Simulation summary

baddeleyite (ZrO2), Ge replacing Zr paired with an O vacancy, ground-state configuration in each charge state; HSE06 (remark: not checked against measurements); V_rel (q = -1, EF = VBM) 3.3 Å^3; V_rel (q = -1, EF = CBM) 3.9 Å^3